First-principles data

DFT (r2SCAN) predicts that CeIrSi₂ (Cmcm, #63) has a magnetic moment per atom of 0.0 μB per atom.

r2SCANh gives Sr₂₃ScSn₄O₃₂ (Cmmm, #65) a magnetic moment per atom of 0.0 μB per atom.

DFT (r2SCAN) predicts that HfRhGa (P6̄2m, #189) has a magnetic moment per atom of 0.0 μB per atom.

DFT (r2SCAN) predicts that Zr₇Pt₃ (P6₃mc, #186) has a magnetic moment per atom of 0.0 μB per atom.

DFT (r2SCAN) gives ScMnPt₂ (I4/mmm, #139) a magnetic moment per atom of 1.2 μB per atom.

DFT (r2SCAN) gives Rb₂AgNbS₄ (Fddd, #70) a magnetic moment per atom of 0.0 μB per atom.

DFT (r2SCAN) predicts that Pd12SnBi3 (P4/mmm) has a magnetic moment per atom of 0.0 μB per atom.

DFT (r2SCAN) predicts that Sm3GaC (Pnma) (remark: 4f moments left out) has a magnetic moment per atom of 0.0 μB per atom.

hybrid DFT (HSE06) predicts that Mg₅VO₆ (C2/m, #12) has a magnetic moment per atom of 0.0 μB per atom.

DFT (r2SCAN) predicts that Ti3Nb2Ge3 (P63/mcm) has a magnetic moment per atom of 0.0 μB per atom.

DFT (r2SCAN) gives SrCu₂Sb₂ (P4/nmm, #129) a magnetic moment per atom of 0.0 μB per atom.

DFT (r2SCAN) gives Mg₃Ir₃Si₈ (F4̄3m, #216) a magnetic moment per atom of 0.0 μB per atom.